{"formula": "ZrMoS4", "sg": "P-6m2", "case": "Br substituting for S (next to 3 Mo), 1 in 16", "xc": "LDA", "remark": "doubtful: it includes the strain energy of another functional's geometry", "substitution energy [eV]": 0.60}
{"formula": "monoclinic ZrTiO4", "sg": "No. 12", "xc": "PBEsol", "shortest distance between two atoms [Å]": 1.923}
{"formula": "AlVSe2Te2", "sg": "Pm", "case": "sheet, 2 layers", "xc": "vdW-DF-C09", "remark": "doubtful", "work function [eV]": 5.28}
{"formula": "monoclinic TaMoSe4", "sg": "No. 8", "case": "2D slab, 1L", "xc": "LDA", "work function [eV]": 5.66}
{"formula": "LaRu2Si2", "sg": "I4/mmm", "case": "(100) surface, 6.3 Å film", "xc": "PBE", "work function [eV]": 4.14}
{"formula": "monoclinic Ge5SSeTe3(010) slab", "sg": "No. 8", "case": "8.2-Å-thick slab", "xc": "PBE", "mean distance to the nearest neighbour [Å]": 2.630, "distance between the film's outermost nuclei [Å]": 6.563, "shortest distance between two atoms [Å]": 2.381}
{"formula": "tetragonal HfO2(100) slab", "sg": "No. 137", "case": "10.7-Å-thick slab", "xc": "RPBE", "remark": "doubtful: it includes the strain energy of another functional's geometry", "surface energy [J/m2]": 0.73}
{"formula": "rhombohedral CdSiN2(11-20) slab", "sg": "No. 160", "case": "6.3-Å-thick slab", "xc": "PBE", "calculated smallest direct gap [eV]": 0.739}
{"formula": "L12 Fe3Pt", "sg": "Pm-3m", "case": "Pb substituting for Pt, 25% Pb", "xc": "optB86b-vdW", "density of states within about 0.4 eV of the Fermi level [states/eV per atom]": 1.163, "spin polarisation near the Fermi level [%]": -32.98, "net spin moment of the cell [μB]": 30.46, "largest spin moment on one atom [μB]": 2.463}
{"formula": "wurtzite AlAs(11-20) slab", "sg": "No. 186", "case": "6.0-Å-thick slab", "xc": "HSE06", "ionization potential [eV]": 5.90, "experimental value": "AlAs (F-43m): ionisation energy 6 eV"}
{"formula": "RbSn3", "case": "thin film exposing the (0001) face, roughly 8 Å in thickness, outermost Rb sites occupied by Ba", "xc": "PBEsol", "mean distance to the nearest neighbour [Å]": 3.152, "height between the outermost atoms [Å]": 4.899, "distance from a replaced site to the nearest atom of the rest of the film [Å]": 3.396}
{"formula": "trigonal In2GaAl3P6", "sg": "No. 157", "xc": "WC", "remark": "doubtful: it includes the strain energy of another functional's geometry", "energy of mixing from InAlP2 and GaAlP2 in the P3m1 structure [meV/atom]": -4.370}
{"formula": "rhombohedral Ga2Al3P3As2", "sg": "No. 160", "xc": "PBE", "formation energy [eV/atom]": -0.49}
{"formula": "rhombohedral Al2AsSb", "sg": "No. 160", "xc": "PBE", "volume [Å³/atom]": 26.8}
{"formula": "monoclinic MoSeS", "sg": "No. 12", "case": "2D slab, 1L", "xc": "r2SCAN+D3(BJ)", "ionization potential [eV]": 5.79}
{"formula": "LaSc2RuO6", "sg": "R3", "case": "N substituting for O (3-fold site), 1 in 24", "xc": "MACE-MPA-0 (machine-learned potential)", "substitution energy [eV]": 3.35}